First-principles data

r2SCAN meta-GGA gives ordered CsCd0.5Hg0.5Cl3 (space group Fm-3m) (remark: doubtful: it includes the strain energy of another functional's geometry) an energy of mixing from CsCdCl3 and CsHgCl3 in the Pm-3m structure of 2.443 meV/atom.